Calculated properties

Pd4AuSn (C2/m, #12), (100) surface, slab thickness = 12.5 Å
functional: DFT (LDA)
average DOS within approximately ±0.2 eV of the Fermi level: 0.441 states/eV per atom

LaAuN (P4/nmm, #129), (100) surface, slab thickness = 5.5 Å
functional: DFT-HSE06
average DOS within approximately ±0.2 eV of the Fermi level: 0.177 states/eV per atom

CaLaS2 (P4/mmm, #123)
functional: optB88-vdW
average DOS within approximately ±0.2 eV of the Fermi level: 0.281 states/eV per atom
average Fermi velocity: 8.245 10⁵ m/s

FeCo8 (I4/mmm, #139), (100) surface, slab thickness = 3.7 Å
functional: DFT-PBEsol
average DOS within approximately ±0.2 eV of the Fermi level: 1.561 states/eV per atom
spin polarisation in the vicinity of the Fermi level: -76.02 %
largest on-site spin moment: 2.403 μ_B

LaAu2GaSn (P4/nmm)
functional: DFT-r2SCAN
average DOS within approximately ±0.2 eV of the Fermi level: 0.357 states/eV per atom

BaAgSi (P63/mmc), (11-20) surface, 6.6 Å film
functional: DFT-PBEsol
average DOS within approximately ±0.2 eV of the Fermi level: 0.847 states/eV per atom

Pd3AgTe (P2_1/m, #11), (010) surface, slab thickness = 7.1 Å
functional: DFT-r2SCAN
average DOS within approximately ±0.2 eV of the Fermi level: 0.501 states/eV per atom

Hf6CN2 (P-31m, #162), (11-20) surface, slab thickness = 8.3 Å
functional: HISS
remark: doubtful
average DOS within approximately ±0.2 eV of the Fermi level: 0.567 states/eV per atom

VCr2 (Cmcm, #63), (010) surface, slab thickness = 18.2 Å
functional: DFT-PBEsol
average DOS within approximately ±0.2 eV of the Fermi level: 0.703 states/eV per atom

LaAuZn2Ge (I4mm, #107)
functional: r2SCAN+SOC
average DOS within approximately ±0.2 eV of the Fermi level: 0.385 states/eV per atom

Ag8Sb (I4/mmm, #139), (100) surface, slab thickness = 8.7 Å
functional: WC
average DOS within approximately ±0.2 eV of the Fermi level: 0.272 states/eV per atom

CoMnS3 (P2_1/m, #11)
functional: WC
average DOS within approximately ±0.2 eV of the Fermi level: 0.449 states/eV per atom
spin polarisation in the vicinity of the Fermi level: -21.64 %
largest on-site spin moment: 2.343 μ_B

AgIn (P2_1/m, #11), (100) surface, slab thickness = 9.7 Å
functional: DFT-r2SCAN
remark: doubtful
average DOS within approximately ±0.2 eV of the Fermi level: 0.315 states/eV per atom

SrPdAl3, (100) film, about 13 Å thick, with Ga for the outermost Al
functional: DFT-PBEsol
remark: doubtful
average DOS within approximately ±0.2 eV of the Fermi level: 0.510 states/eV per atom

Nb5Mo4Cu (P4/mmm, #123), (101) surface, slab thickness = 9.4 Å
functional: r2SCAN+SOC
average DOS within approximately ±0.2 eV of the Fermi level: 0.931 states/eV per atom

TiAgCuAl (P4mm, #99)
functional: DFT-r2SCAN
average DOS within approximately ±0.2 eV of the Fermi level: 0.617 states/eV per atom
average Fermi velocity: 3.970 10⁵ m/s